formula & space group & system & method & remark & result \\
\hline
amorphous In-Ga-Zn-O (In:Ga:Zn = 1:2:1) & - & O atom (neighbours Ga at 1.91 Å (which has 4 O), Ga at 1.92 Å (4 O), In at 2.28 Å (5 O), In at 2.38 Å (6 O)), defect-free, quenched sample 5, 1 eV broadening, energy scale calibrated to ZnO's measured peak & r²SCAN with a full core hole & such values missed their lab check; a learned potential made the glass & photon energy at which the O K-edge absorption cross section first reaches 0.25 Mb 532.47 eV; center of gravity of the O K-edge absorption from 528 to 548 eV 538.54 eV; X-ray absorption peak energy E$_p$ (O K edge, 1st of 3 peaks) 533.9 eV; hν at the 2nd of 3 O K-edge absorption maxima 538.7 eV; oxygen K-edge NEXAFS peak position (3rd peak out of 3) 546.0 eV \\
[HfF$_4$(H$_2$O)$_4$] dissolved in water & - & dodecahedral, singlet & ωB97M-V/SMD//B3LYP-D4 with no outer waters & - & highest occupied orbital eigenvalue ε$_H$ -11.890 eV; energy of the lowest unoccupied molecular orbital (which may be diffuse) 0.645 eV; continuum-model energy of solvation -143.8 kJ/mol; molecular dipole moment 4.36 D \\
3C-CSi & F-43m & Cl$_\text{C}$, net spin 1 μB at charge +2 and 0 μB at charge +1 & r²SCAN & such values missed their lab check & emission FWHM at 0 K for hole capture in charge state +1 0.26 eV \\
OH-terminated amorphous SiO$_2$ (4.1 OH nm⁻²) & - & band of the O-H stretch of weakly hydrogen-bonded OH bonded to Hf and Si (one mode per cell) at the reacting site after the step O-H* + O-Hf(OMe)3* → (O)2Hf(OMe)2* + MeOH (earlier: Hf(OMe)4 monomer binds at O-H and loses OMe as MeOH), 1.5 nm² cell & r²SCAN+rVV10 & such values missed their lab check in r2SCAN+rVV10; one small patch, and a learned potential made the glass; the product may have lower forms & vibrational frequency in the harmonic approximation 3715 cm^-1; harmonic wavenumber ν̃ of the deuterated analogue (D instead of H) 2704 cm^-1 \\
wurtzite-structured Zn$_{0.67}$Mg$_{0.33}$O(0001) thin film with molybdenum-terminated MoN(0001) top and bottom electrodes shorted together & - & 8 cation planes thick, ordered alloy with zigzag chains of the rarer cation, NiAs-type MoN strained to fit the film, single domain, at the interface that the polarization points toward & r²SCAN+rVV10 & not checked against measurements; an interface reacted; the film reconstructed here & areal number density of film O to electrode Mo contacts 11.0 per nm²; shortest O(film)–Mo(electrode) distance 2.17 Å; mean interfacial bond length between film O and electrode Mo 2.20 Å; areal number density of film Zn to electrode Mo contacts 22.0 per nm²; shortest Zn(film)–Mo(electrode) distance 2.64 Å; mean interfacial bond length between film Zn and electrode Mo 2.83 Å \\
Hf$_{0.5}$Zr$_{0.5}$O$_2$ (Pca2₁) doped with Ti at 12.5% of the cation sublattice & - & clamped to the polar phase's (111) plane at -2% biaxial strain, in its own lowest orientation, one quasi-random Hf14Zr14Ti4O64 cell & DFT-LDA & not checked against measurements & shortest axis of the pseudocubic unit cell 4.928 Å; intermediate axis length of the pseudocubic unit cell 4.942 Å; pseudocubic long-axis length 5.124 Å \\
3C-SiC(001) 2×1 covered by H & - & neutral N atom on C's site, 1.52 nm² cell & rev-vdW-DF2//r²SCAN+rVV10 & r2SCAN+rVV10 missed its lab check & energy of the substituent in layer 2 relative to layer 8 (negative if favourable) 0.29 eV; segregation energy from the eighth atomic layer to the fourth atomic layer (between the dimer rows) (negative if favourable) 0.18 eV; segregation energy from the eighth atomic layer to the fourth atomic layer (under a dimer row) (negative if favourable) 0.17 eV; E$_{seg}$, L8 → L6 (negative if favorable) 0.12 eV \\
interstitial O atom in the vicinity of the a-HfO$_2$/a-In$_3$GaZn$_2$O$_8$ interface & - & 4.3 Å into the amorphous In3GaZn2O8 from interface 2, bonded to 1 In + 2 O at charge +2, bonded to 3 In + 1 Zn at charge -2 & TASK & one site in one model; one charge is only metastable; the glass itself may hold the carrier; not converged with the cell's size; its depth differs with its charge; the same calculation in HSE06 missed its lab check & thermodynamic transition level ε(+2/+1) relative to the valence band maximum of amorphous In$_3$GaZn$_2$O$_8$ -0.10 eV; thermodynamic transition level ε(+2/0) relative to the valence band maximum of amorphous In$_3$GaZn$_2$O$_8$ -0.39 eV \\
orthorhombic Hf$_{0.5}$Zr$_{0.5}$O$_2$(100) slab supported on non-crystalline SiO$_2$ & - & Hf atom (bonded to 6 O at 1.92 to 2.71 Å and 1 Si at 2.60 Å; 2.2 Å from the defect's centre; 1.2 Å into the orthorhombic Hf0.5Zr0.5O2 from the interface) at an O vacancy (charge -2; 0.4 Å into the orthorhombic Hf0.5Zr0.5O2 from the interface) in a stack & HSE06 ΔSCF & atoms' shifts narrowly missed their lab check; one small model of the interface; the alloy is an ordered stand-in; the frozen core made Hf's shifts 21% too large in test molecules & Hf 4f CLS vs. the same atom with the defect absent -1.68 eV \\
shorted Hf$_{0.5}$Zr$_{0.5}$O$_2$-based FeCAP (Pca21 phase, (111) orientation) with Pt(111) electrodes & - & 6 cation planes thick, ordered alloy, fcc Pt strained to fit the film, abrupt single-domain model, polarization counted from cubic fluorite, with 1/2 O added and 1/2 H added for each outermost cation at its top interface, at the bottom electrode & LDA on r²SCAN+rVV10 geometries & the same calculation in r2SCAN+rVV10 missed its lab check; an electrode reconstructed; includes any change in the interface's bonding & electron barrier change ΔΦ$_n$ upon polarization switching (away from the electrode minus toward it) 0.12 eV \\
beta-Ga$_2$O$_3$ & C2/m & (Li$_\text{Ga}$–H$_\text{i}$) defect complex, charge +1, spin 1, on the Ga site with 4 O at a mean 1.84 Å, about Cs symmetry, nucleus: O with 3 Ga at 1.85 to 2.01 Å, 2.44 Å from the atom with the most spin, mean of 2 alike & HSE & - & ¹⁷O A-tensor eigenvalue of smallest magnitude -6.48 MHz; oxygen-17 hyperfine interaction tensor eigenvalue with the middle absolute value -6.60 MHz; ¹⁷O principal hyperfine coupling constant (largest in magnitude) -48.6 MHz; core correction A$_{1c}$ to the ¹⁷O Fermi-contact hyperfine coupling 11.9 MHz \\
bare Cu(111) & - & reaction BH3 → BH2* + H* (dissociative adsorption), 0.88 nm² cell & rev-vdW-DF2//r²SCAN+rVV10 & not checked against measurements & E$_{ads}$ before reaction (negative = bound) -1.35 eV; ΔE$_{rxn}$ from the separated reactants to the product -0.88 eV; best-site reaction energy, separated reactants to product (best of the sites found) -0.95 eV \\
interstitial H near the SiO$_2$/Si$_{0.5}$Ge$_{0.5}$(001) interface, with the Si$_{0.5}$Ge$_{0.5}$ strained to Si & - & 8.6 Å into the Si0.5Ge0.5 from interface 1, bonded to 1 Ge + 1 Si at charge +1, bonded to 1 Si at charge -1, Fermi level at the VBM of Si0.5Ge0.5, against H2 molecules & HISS & one site in one model; includes a wider rearrangement of the stack; not checked against measurements & E$_{form}$(q = +1) 1.18 eV; E$_{form}$(q = 0) 1.96 eV \\
amorphous Ga-Zn oxide (Ga:Zn = 1:5) & - & O atom (bonded to 1 Ga and 3 Zn; 2.66 Å from the defect) at an O vacancy (charge +2; the missing O was bonded to 1 Ga and 3 Zn; nearest metals Ga at 2.0 Å, Zn at 2.1 Å, Zn at 2.6 Å, Zn at 2.7 Å and Ga at 3.2 Å) & r²SCAN & not checked against measurements; a learned potential made the glass; without the cell's charged background, about 0.2 eV higher per unit of positive charge; with the core hole its sign may differ & initial-state O 1s core-level binding energy shift relative to the O average in the defect-free film 0.97 eV; O 1s binding energy shift in the initial-state approximation, relative to the same atom without the defect 0.79 eV \\
orthorhombic N$_5$Ta$_3$ & - & Re$_\text{Ta}$, on the 8f site with 6 N neighbours at a mean 2.09 Å & HSE & - & emission FWHM at 300 K for hole capture in charge state +1 0.51 eV \\
Si$_{0.5}$Ge$_{0.5}$(100) with mixed Si-OH/Ge-H dimer termination, on alternate sides of the row & - & etch step (*Ge)(*GeH)(*Si)Si(OH) + HF(g) + HF(g) → (*Ge)(*GeH)(*Si)SiF + HF(g) + H2O(g) (HF replacing OH, with a second HF as the proton's relay), at a site where one Si atom starts bonded to O at 1.66, Si at 2.37, Ge at 2.39, Ge at 2.46 Å, 1.22 nm² cell & transition-state theory on ωB97M-V//r²SCAN+rVV10 with a CCSD(T) cluster correction & r2SCAN+rVV10 missed its lab check on barriers; one random arrangement of the alloy & log10 of the surface reaction rate constant in s⁻¹ at 25 °C, from the adsorbed state -2.6; log10 of the surface reaction rate constant in s⁻¹ at 250 °C, from the adsorbed state 3.4; log10 of the surface reaction rate constant in s⁻¹ at 600 °C, from the adsorbed state 6.6 \\
SiO$_2$/Si(001) interface (model 2) & - & Si dangling bond (backed by three Si, a model of the Pb1 centre) near the interface, 1.1 Å into the Si from interface 2, total charge 0, reaction: Si• + HF → Si-F + H & HSE & one path at one site in one model; the released atom ends up bonded, not free; an end point may not be fully relaxed; not checked against measurements & energy of the reaction-path starting point relative to the neutral dangling bond and HF at infinite separation 0.05 eV; E$_{TS}$ relative to neutral DB + HF(g) 1.37 eV \\
substitutional Ti–V_Rh pair diffusion along the Σ3 (111)[1-10] symmetric tilt grain boundary in CsCl-type RhAl & - & - & r²SCAN & not checked against measurements; not relaxed in its magnetic state & energy change on moving the defect from bulk RhAl to the boundary (negative if energetically favourable) -1.75 eV \\
HfO$_2$(-111) (monoclinic, hydroxylated, terminal OH 2.3/nm², bridging OH 2.3/nm²) & - & band of the Hf-O stretch of OH bonded to two Hf (mixed with the bend of OH bonded to two Hf; the higher in wavenumber of 2 such; one mode per cell) at the reacting site after the step O-H* + HfCl4 → O-HfCl3* + HCl, 1.3 nm² cell & r²SCAN+rVV10 & such values missed their lab check in r2SCAN+rVV10; the product may have lower forms; less sure, as it couples to atoms that were held & vibrational frequency in the harmonic approximation 606 cm^-1 \\
MgO & Fm-3m & Li on Mg's site next to a vacancy of Mg, charge -1, spin 1, about C2v symmetry & DD-PBE0 on HSE06 geometries & - & total net spin on lithium atoms -0.01 electrons; total net spin on magnesium atoms -0.01 electrons; total net spin on oxygen atoms 2.01 electrons \\
Pd at an Cu site in a-Cu$_{50}$Zr$_{50}$ & - & mean over sites & PBEsol on r²SCAN geometries & not checked against measurements; a learned potential made the glass; sites were chosen for an easy hop of the host's atom & vacancy binding energy, E$_b$, with a neighbouring Cu vacancy (positive if attractive) 0.13 eV \\
CH$_3$NC(CH$_3$)NCH* → CH$_3$CNCH* + CH$_3$N* on Co/Si-terminated CoSi$_2$(110) & - & - & harmonic transition-state theory on RPBE//rev-vdW-DF2 & - & log10(k$_1$/s⁻¹), forward step, T = 200 °C 1.7; log10(k$_1$/s⁻¹), forward step, T = 300 °C 3.7; log10(k$_1$/s⁻¹), forward step, T = 400 °C 5.0; log10 of the reverse rate constant in s⁻¹ at 300 °C, per site at unit coverages -0.4 \\
breaking of the Ge-O bond by HCl(aq) in germanium silicate modeled as the cluster GeF$_3$-OSi(OH)$_3$ & - & 3 further explicit waters, etchant at 1 mol/L, its parts already together, associative path & r²SCAN-D4/SMD//B3LYP-D4 & this method missed its lab check; in ωB97M-V/SMD it lies below a neighboring minimum, so is no barrier from that side & TS3 free energy referenced to the free reactants (H transfer, 25 °C) -42.5 kJ/mol; relative Gibbs energy of TS4 (hydrogen transfer, 25 °C, separated reactants taken as zero) -29.9 kJ/mol \\
NTa & P-6m2 & WC-type structure, in shear on (11-20) along [0001], other stresses relaxed & r²SCAN & - & relative volume change at 1.4% shear strain 0.0 %; relative volume change at 3.5% shear strain 0.1 %; relative volume change at 7% shear strain 0.5 %; relative volume change at 10.5% shear strain 1.0 %; relative volume change at 14% shear strain 1.8 % \\
fluorinated rutile SnO$_2$(110) (9.3 F/nm²) & - & reaction Sn* + F* + C2H6(g) → Sn(C2H5)* + HF(g) at a top Sn atom (originally bonded to 5 O and 1 F), 1.29 nm² cell & r²SCAN+rVV10 & not checked against measurements; a state may be metastable; sensitive to the slab's thickness & reaction energy of the ligand's uptake 0.46 eV \\
(001)-oriented polar orthorhombic Hf$_{0.5}$Zr$_{0.5}$O$_2$ (space group Pca2_1) between short-circuited titanium-terminated TiN(111) electrodes & - & 8 cation planes thick, ordered alloy, rock-salt TiN strained to fit the film, abrupt single-domain model, polarization counted from cubic fluorite, with 1/2 O added and 1/2 H added for each outermost cation at its top interface, polarized toward the top interface & PBEsol on r²SCAN+rVV10 geometries & not checked against measurements; the reference film became distorted at an interface & shift in the top-electrode electron injection barrier, referenced to the stoichiometric interface 0.60 eV \\
gaseous SiCl2(OSiH3) & - & name: dichloro(siloxo)silicon & binary-encounter-Bethe (BEB) theory on G0W0 levels//ωB97X-D3(BJ) & not checked against measurements & rate coefficient for ionization by electron impact (Maxwell–Boltzmann distribution, k_BT_e = 2 eV) 2.9e-16 m³/s; rate coefficient for ionization by electron impact (Maxwell–Boltzmann distribution, k_BT_e = 3 eV) 2.7e-15 m³/s; rate coefficient for ionization by electron impact (Maxwell–Boltzmann distribution, k_BT_e = 5 eV) 1.9e-14 m³/s; rate coefficient for ionization by electron impact (Maxwell–Boltzmann distribution, k_BT_e = 10 eV) 1e-13 m³/s \\
B$_2$Ti & P6/mmm & Pt diffusing by the vacancy mechanism, on Ti's site, paired with a vacancy of Ti & r²SCAN & not checked against measurements; may not be converged with the cell's size & binding energy of the solute–vacancy pair (positive values mean binding) 0.67 eV \\
Ag on Ru's site in amorphous Ru50Zr50 & - & mean over sites & RPBE on r²SCAN geometries & the same calculation in r2SCAN missed its lab check; a learned potential made the glass; sites were chosen for an easy hop of the host's atom & vacancy-mechanism activation energy referenced to Ru self-diffusion, ΔE$_m$ − E$_b$ with E$_b$ positive for attraction -0.34 eV \\
bixbyite O$_3$Sc$_2$ & - & (F$_\text{O}$–Mg$_\text{Sc}$) defect complex, in its lowest form at each charge & HSE & the pair may not be bound; not checked against measurements & formation energy change ΔE$_{form}$ at the VBM for defect charge -2 and a -1.5% hydrostatic change in cell volume 79 meV; formation energy change ΔE$_{form}$ at the VBM for defect charge -2 and a +1.5% hydrostatic change in cell volume -88 meV; E$_f$(ε) − E$_f$(0) for charge state q = -2 with E$_F$ at the VBM, biaxial strain ε = -2% in the (001) plane, most favorable orientation -37 meV; E$_f$(ε) − E$_f$(0) for charge state q = -2 with E$_F$ at the VBM, biaxial strain ε = +2% in the (001) plane, most favorable orientation -330 meV; E$_{form}$(ε = -1%) − E$_{form}$(ε = 0), uniaxial σ ∥ [110], q = -2, E$_F$ = E$_V$, lowest-energy orientation -23 meV; E$_{form}$(ε = +1%) − E$_{form}$(ε = 0), uniaxial σ ∥ [110], q = -2, E$_F$ = E$_V$, lowest-energy orientation -78 meV \\
(010) YF$_3$ & - & top Y atom (originally bonded to 8 F) carrying 1 Br (the surface has 1 F fewer), 1.66 nm² cell & r²SCAN+rVV10 & - & net Bader charge on the Y atom 2.39 e; Δz of the Y atom (positive outward) -0.01 Å; shortest Y-surface bond distance, d$_{min}$ 2.22 Å; number of remaining Y–surface bonds 7 \\
near-interface As vacancy at Al$_2$O$_3$ on As-terminated GaAs(001) & - & 3.6 Å into the GaAs from interface 1, the upper As-terminated (001) face of GaAs against Al2O3, at a site bonded to 4 Ga & HISS & one site in one model; the defect moves or rebonds away from this site; not converged with the cell's size; the same calculation in HSE06 missed its lab check & thermodynamic charge-state transition energy (-1/-3) from the valence band top of GaAs 1.36 eV \\